First-principles data

When tricarbonyl(trimethylenemethane)ruthenium adsorbed on a full inhibitor layer of (dimethylamino)dimethyl(octyl)silane (bound by SiMe2(nOct)(NMe2) → SiC12H28N* + ½ H2; 1.3 per nm²), less one molecule per cell, on Cu(111) (clean surface) (lateral cell area: 1.48 nm²) is calculated with r²SCAN+rVV10 (remark: not checked against measurements), the energy of molecular adsorption, with negative values meaning bound is -1.25 eV.
We ran transition-state theory on r²SCAN+rVV10 on tricarbonyl(trimethylenemethane)ruthenium adsorbed on a full inhibitor layer of acetone (bound by acetone → C3H5O* + ½ H2; 3.4 per nm²) on bare TiN(100) slab (A = 1.78 nm², P = 10 Pa) (remark: not checked against measurements; its electronic state is in doubt; with estimated vibrations) and found that its lg θ<sub>eq</sub> for molecular adsorption at 250 °C, with no reactions considered is -9.4.